DFT-r2SCAN gives an O atom (neighbours Zn at 2.01 Å (which has 5 O), Zn at 2.05 Å (4 O), In at 2.16 Å (5 O), In at 2.16 Å (4 O); 3.52 Å from the defect) at an O vacancy (charge +1; the missing O was bonded to 3 In and 1 Zn; nearest metals In at 1.9 Å, Zn at 2.2 Å, In at 2.5 Å, In at 2.8 Å and In at 2.9 Å) in low-density amorphous InGaZnO4 (5.53 g/cm³) (remark: not checked against measurements; a learned potential made the glass; this form is never the stable one in HSE06) an isotropic ¹⁷O hyperfine coupling of -84.0 MHz, a principal ¹⁷O hyperfine value (smallest in size) of -71.0 MHz, a principal ¹⁷O hyperfine value (middle in size) of -71.0 MHz and a principal ¹⁷O hyperfine value (largest in size) of -109 MHz.